Calculated properties

LAK predicts that substitutional Al_Ta in the a-Al2O3-based stack between TaN(001) electrodes, O excess 4.8 nm⁻² (interface 1, electrode-side interfacial plane, coordination 5 N + 1 O, 8.0×10^13 cm^-2) (remark: one site in one model; not checked against measurements) has a formation energy at the electrode's Fermi level (against fcc Al and bcc Ta) of -0.80 eV.
RPBE ΔSCF on r2SCAN+rVV10 geometries gives a Hf atom (bonded to 4 N, and to O and Ir of the surface) of intact adsorbed Hf(NMe2)4 on 0.25 ML O(fcc)/Ir(111)-(2×2) (coverage 0.98 × 10¹⁴ cm⁻²) (remark: its lab check passed, but had no case like this; its calibration, in a metal, may not carry over; less sure for a transition metal in a compound) a Hf 4f7/2 core-level binding energy relative to E_F (calibrated against one experimental peak) of 15.15 eV.
r2SCAN meta-GGA gives D024 HfPt3 in P63/mmc (DFT-r2SCAN optimised crystal structure) a resistivity–mean free path product for transport along a, constant-λ approximation of 94.6 ×10⁻¹⁶ Ω m², a ρλ along the c axis at constant λ of 47.5 ×10⁻¹⁶ Ω m² and a resistivity-mean free path product ρλ in the constant-λ approximation (from the orientationally averaged conductivity) of 71.1 ×10⁻¹⁶ Ω m².
PBEsol molecular dynamics gives one impact of a neutral 50 eV Ar atom on bare Cu(111) slab (incident along the normal, on a line that passes 0.71 Å from Cu at the top and 1.90 Å from Cu at the top, slab at 0 K) (remark: not checked against measurements; one trajectory, not a mean) a depth of the lowest point of the Ar trajectory below the topmost target atom (negative above it) of -0.49 Å and a greatest recoil energy of any of the slab's atoms of 24.53 eV.
ωB97M-V//r2SCAN+rVV10 gives the reaction O-H* + HfCp(NMe2)3 → O-Hf(C5H5)(NMe2)2* + HNMe2 (HfCp(NMe2)3 = (cyclopentadienyl)tris(dimethylamido)hafnium) at a full inhibitor layer of methanesulfonic acid (bound by MeSO3H + OH* → CH3SO3* + H2O; 4.2 per nm²) on amorphous HfO2 with 6.7 OH per 100 Å² of surface (1.19 nm² of surface per supercell) (remark: not checked against measurements; a higher saddle may lie on the way; an unconfirmed saddle; one patch of a glass that a learned potential made) an E_TS relative to the separated reactants of 1.66 eV, an E_TS − E_IS, with the adsorbed state as initial state (IS) of 2.55 eV and a TS energy on the inhibited surface relative to that on the uninhibited surface, each at its best site of 3.47 eV.
rev-vdW-DF2 gives NH2 adlayer/TiSi(210) (Si-terminated, b < c < a) (slab area 0.97 × 10⁻¹⁴ cm² per cell) (remark: not checked against measurements; lies above a mixture of thinner and denser layers in rev-vdW-DF2) an average formation energy per adsorbate at a coverage of 10.3 nm⁻², relative to gas-phase NH3 and H2 of -0.31 eV.
r2SCAN meta-GGA predicts that off-center C on Ni's site in nickel monosilicide in Pnma has a relaxation volume in a 192-site supercell of 1.0 Å^3, a distance from the point-defect atom to the closest silicon atom of 1.89 Å, an off-centre displacement of the C defect atom from its site of 0.91 Å and a Bader net charge of the carbon atom forming the defect of -2.67 e.
r2SCAN+rVV10//rev-vdW-DF2 predicts that CH2NH* → CH2* + NH* on Al/Ni-terminated NiAl(110) (remark: the same calculation in rev-vdW-DF2 missed its lab check) has a transition-state energy relative to the adsorbed reactant of 0.99 eV and an E_TS relative to the gas-phase reactant of -0.39 eV.
r2SCAN+rVV10 gives LaGaO3 (perovskite) (space group Pnma, zero stress, pseudocubic axes with a ≤ b ≤ c) (remark: not checked against measurements) an average cation–anion–cation bond angle between linked octahedra of 159.1 ° and a max(abs(α − 90°), abs(β − 90°), abs(γ − 90°)) of 0.3 °.
HSE06 on r2SCAN+rVV10 geometries gives the 180° DW on (100) in o-Hf0.5Zr0.5O2 (Pca21) (with the tetragonal pattern kept and the polar layers in register, cations ordered in planes that alternate along c, at +2% biaxial strain across the polar axis) (remark: not checked against measurements) a calculated E_g (of a single domain, on the supercell's k-mesh) of 5.59 eV, a calculated E_g (with the walls, on the supercell's k-mesh) of 5.37 eV, a VBM shift relative to a single domain of 0.15 eV and a CBM relative to the single-domain CBM of -0.07 eV.
HSE06 hybrid DFT predicts that Ir replacing Si (IrSi) in β-trisilicon tetranitride (net magnetization 1 μB (q = 0), 2 μB (q = -1)) (remark: the spin is unsure) has a mass-weighted lattice relaxation ΔQ between the 0 and -1 charge states of 1.41 amu^½ Å and a largest single-atom relaxation between charge states 0 and -1 of 0.12 Å.
PBEsol + a Boltzmann size-effect model gives β1-NiZn in P4/mmm (no grain boundaries, completely diffuse surface scattering, orientation average) (remark: not checked against measurements; its bulk resistivity comes from a calculation that missed its lab check) a square-wire resistivity at 295 K and 5 nm linewidth of 25.7 μΩ-cm, a square-wire resistivity at 295 K and 10 nm linewidth of 14.9 μΩ-cm, a square-wire resistivity at 295 K and 20 nm linewidth of 9.33 μΩ-cm and a square-wire resistivity at 295 K and 50 nm linewidth of 5.99 μΩ-cm.
HSE06 hybrid DFT predicts that an O vacancy near the interface of monoclinic HfO2(001) on amorphous SiO2 (2.5 Å into the monoclinic HfO2 from interface 1, total charge 0, reaction: among the atoms of the O vacancy + H2, a step that breaks Hf-H and forms Hf-H and Hf-H) (remark: one path at one site in one model; the path dips below its end; the products have a lower arrangement; not checked against measurements) has a FS energy referenced to the separated reactants, neutral site and gas-phase H2 of -0.66 eV.
r2SCAN+rVV10 gives tricarbonyl(cycloheptatriene)molybdenum adsorbed on a full inhibitor layer of butylphosphonic acid (bound by BuPO3H2 → PC4H10O3* + ½ H2; 5.9 per nm²) on bare molybdenum(110) (1.54 nm² of surface per supercell) a min. d(H···H) between adsorbate and inhibitor of 2.27 Å, a height of the precursor Mo atom above the topmost heavy atom of the undisturbed layer of 3.7 Å and a net Bader charge of the adsorbed molecule of -0.13 e.
ωB97M-V//ωB97X-D3(BJ) predicts that the gas-phase dissociation GaCl3(SMe2)⁺ (in loosely held pieces) → GaCl2(SMe2)⁺ + Cl (remark: not checked against measurements) has a D(0 K) of 1.55 eV.
r2SCAN on r2SCAN+rVV10 geometries gives a surface Co atom (bonded to H and 9 Co, and to Si of the adsorbate; 0.1 Å above the adsorbate-free surface's top heavy atom) beside reacted SiHMe3 (split into C3H9Si (on Co) and H (on Co)) on clean (0001) surface of cobalt (coverage 1.19 × 10¹⁴ cm⁻²) (remark: other products may be lower) an initial-state Bader charge of Co (no core hole) of 0.07 e, a Bader charge of Co with the core hole (hole charge included) of -0.04 e, a ground-state spin moment localized on Co of 1.75 Bohr magnetons and an on-site spin magnetic moment μ_s of Co (XPS final state, with core hole) of 0.37 Bohr magnetons.